When CoAl3 in R-3m is calculated with EAM (force field), the min. optical phonon freq. at Γ (imag. as negative) is 114.4 cm^-1.